Calculated properties

| Compound | System | Method | net charge of the reacting O atom from Bader analysis of the transition state [e] | net charge of the reacting H atom from Bader analysis of the transition state [e] | net charge of the reacting Mo atom from Bader analysis of the transition state [e] | net charge of the reacting N atom from Bader analysis of the transition state [e] |
|---|---|---|---|---|---|---|
| α-cristobalite SiO₂(101) surface with a single-silanol density of 4.9 nm⁻² | reaction O-H* + Mo(NtBu)2(NMe2)2 → O-Mo(NtBu)(NHtBu)(NMe2)2* (addition across a double bond), 1.63 nm² cell | r²SCAN+rVV10 | -1.54 | 0.57 | 2.31 | -1.21 |